DFT results

* Si3N4, recoiling N atom, β-Si3N4 structure, off the threefold axes, bonded to 3 Si, 182-atom cell at 0 K, kicked along [-0.28 -0.4 0.68 1], 27° from pointing at a bonded neighbour, on a line that passes 0.5 Å from the N atom 2.8 Å ahead, one trajectory after a recoil of 27.1 eV: r2SCAN molecular dynamics kinetic energy of the struck atom (at 2.33 fs) 22.44 eV, kinetic energy of the struck atom (at 3.51 fs) 16.42 eV, kinetic energy of the struck atom (at 5.44 fs) 10.18 eV, kinetic energy of the struck atom (at 7.92 fs) 11.85 eV, kinetic energy of the struck atom (at 11.44 fs) 9.85 eV, kinetic energy of the struck atom (at 17.18 fs) 7.03 eV